Task: estimate the vdW-DF2 result for Sc$_{3}$Cu$_{3}$Se$_{4}$S$_{2}$ (space group #8).
Answer: energy of mixing from ScCuSe2 and ScCuS2 in the P3m1 structure 3.891 meV/atom